DFT results

Ca2Pd2Au in Immm, no. 71 by r2SCAN meta-GGA => density of electronic states at εF 0.30 per eV per atom